First-principles data

[rSCAN] ZrPtS4 in P2/m, +0.5% uniaxial strain along [001]: conduction-band effective mass = 0.45 mₑ
[r²SCAN] ScGaV2O8 in P-1: conduction-band effective mass = 2.65 mₑ
[HSE06] orthorhombic lead tin selenide PbSnSe2 in Amm2, no. 38: conduction-band effective mass = 0.21 mₑ
[r²SCAN] rhombohedral potassium copper chloride K4CuCl5 in R3m, no. 160: conduction-band effective mass = 0.66 mₑ
[LDA] orthorhombic C6H2I2N2O in P212121, no. 19 (remark: doubtful: the result may have an error that comes from the set-up or the analysis): conduction-band effective mass = 6.63 mₑ
[GGA-PBEsol] Au2Al2S3Te in C2 (remark: doubtful: two programs disagree under PBEsol): conduction-band effective mass = 0.29 mₑ
[r2SCAN+D3(BJ)] triclinic H3Se2 in P1, no. 1: conduction-band effective mass = 0.47 mₑ
[mBJ] tetragonal ZrBi2Ag2O4Se2 in I4/mmm, no. 139, ε_biax = -1.5% in the (001) plane: conduction-band effective mass = 0.32 mₑ
[LAK] tetragonal In7N2P5 in I-4m2, no. 119: conduction-band effective mass = 0.05 mₑ
[N12] monoclinic lutetium scandium aluminum oxide Lu2ScAlO6 in C2/m, no. 12: conduction-band effective mass = 0.63 mₑ
[r²SCAN] BiS2 in C2/m, at 2 GPa: conduction-band effective mass = 0.40 mₑ
[GGA-PBEsol] rhombohedral BeNaKGeCl6 in R3, no. 146, ε_biax = +1% in the (0001) plane: conduction-band effective mass = 1.20 mₑ
[SOGGA11] monoclinic Al8AsP3Sb4 in C2, no. 5 (remark: doubtful): conduction-band effective mass = 0.28 mₑ
[r²SCAN] trigonal silver aluminum sulfide AgAlS2 in P3m1, no. 156, sheared by +4.5% between the [1-100] and [0001] axes: conduction-band effective mass = 0.22 mₑ
[GGA-PBEsol] LiTaO3 in Pnma, at 3 GPa: conduction-band effective mass = 1.03 mₑ
[r2SCAN+D4] triclinic Ga2Te2ClBr in P1, no. 1, chemically ordered, P1: conduction-band effective mass = 0.35 mₑ